First-principles data

Sr2MgSe3 (Immm)
functional: TASK
hole effective mass mh* harmonically averaged over directions: 0.555 m₀
median optical excitation energy: 7.815 eV

Sr3CaSO3 (Pm-3m)
functional: SG4
hole effective mass mh* harmonically averaged over directions: 0.706 m₀
shear modulus (VRH average): 49.98 GPa
E_Hill: 122.5 GPa
C11: 157.2 GPa
C12: 32.86 GPa
C44: 43.18 GPa

KCu3O2 (P2)
functional: r²SCAN
remark: doubtful
hole effective mass mh* harmonically averaged over directions: 2.270 m₀

GeZrSnO6 (Cm)
functional: r2SCAN+D3(BJ)-ATM
hole effective mass mh* harmonically averaged over directions: 3.786 m₀

B3N2P (R32)
functional: GFN1-xTB (tight binding)
hole effective mass mh* harmonically averaged over directions: 2.234 m₀
shear modulus (VRH average): 39.07 GPa
E_Hill: 96.94 GPa
C11: 361.9 GPa
C12: 64.31 GPa

K2ThI6 (P-31m)
functional: MS-B86bl
hole effective mass mh* harmonically averaged over directions: 1.193 m₀

NaAg4Cl5 (I4/mmm)
functional: MVS
hole effective mass mh* harmonically averaged over directions: 0.876 m₀

CsClF2 (R-3m)
functional: GGA-PBEsol
remark: doubtful
hole effective mass mh* harmonically averaged over directions: 3.968 m₀

B5As2Sb3 (Imm2)
functional: r²SCAN
hole effective mass mh* harmonically averaged over directions: 0.218 m₀

nickel perrhenate (P-3m1)
functional: GGA-PBEsol
hole effective mass mh* harmonically averaged over directions: 3.299 m₀
highest spin magnetic moment among all atomic sites: 1.609 μB

Mg2V2I3Br5 (Cm)
functional: rVV10
remark: not the ground state
hole effective mass mh* harmonically averaged over directions: 2.424 m₀
shear modulus (VRH average): 10.83 GPa
E_Hill: 27.89 GPa
max. Γ phonon freq. (computed cell): 256.4 cm⁻¹
highest spin magnetic moment among all atomic sites: 2.654 μB
mixing enthalpy with respect to P2/m MgVI4 and P2/m MgVBr4: 6.579 meV atom⁻¹

Rb2LuInI6 (Fm-3m)
functional: GGA-PBEsol
hole effective mass mh* harmonically averaged over directions: 0.445 m₀
max. Γ phonon freq. (computed cell): 129.5 cm⁻¹